Calculated properties

| Formula | Symmetry | Theory | Result |
|---|---|---|---|
| ScBeCH | No. 156 | r2SCAN | ΔH$_f$ -0.53 eV per atom |
| chalcopyrite CuAlS$_2$(211) slab | - | r2SCAN | surface energy 0.81 J/m2 |